{"compound": "diffusion of the N vacancy along the (11-21) twin boundary in WC-type TaN", "method": "DFT (r2SCAN)", "remark": "not checked against measurements", "migration energy barrier in the [1-100] direction [eV]": 3.24, "migration energy barrier in the [11-2-6] direction [eV]": 3.60, "lowest-direction migration energy relative to bulk [eV]": -1.07, "migration barrier in the easiest direction minus the bulk's, plus the segregation energy [eV]": -2.54}
{"compound": "4H-carborundum", "space_group": "P63mc", "system": "silicon monovacancy (V_Si), 4H polytype, hexagonal (h) Si site, charge +2, no free-carrier scattering, 1e20 defects/cm³", "method": "PBEsol (partly with r²SCAN force constants) + T-matrix and Boltzmann transport", "remark": "the same calculation in r2SCAN missed its lab check on dopants that give free carriers; the defect's scattering is probably a little low; the change in the bonds probably reaches beyond the atoms calculated; from a small supercell, whose images affect the defect strongly; a lower structure may have been missed; this charge state may not be the stable one; sensitive to a small gap between the defect's levels", "avg. phonon-defect relaxation rate 1/τ_def (f = 2 THz) [ns⁻¹]": 2.3, "avg. phonon-defect relaxation rate 1/τ_def (f = 3 THz) [ns⁻¹]": 12, "avg. phonon-defect relaxation rate 1/τ_def (f = 4 THz) [ns⁻¹]": 39, "avg. phonon-defect relaxation rate 1/τ_def (f = 6 THz) [ns⁻¹]": 200, "avg. phonon-defect relaxation rate 1/τ_def (f = 8 THz) [ns⁻¹]": 250, "avg. phonon-defect relaxation rate 1/τ_def (f = 12 THz) [ns⁻¹]": 160}